Calculated properties

When gaseous Hf(OMe)3⁻ (anion of: trimethoxohafnium) is calculated with ωB97M-V//ωB97X-D3(BJ), the ground-state spin multiplicity is 1.